Within DFT (r2SCAN), HfNb₅ (C2/m) is found to have a ⟨dNN⟩ (Hf site, 8-fold coordination) of 2.965 Å.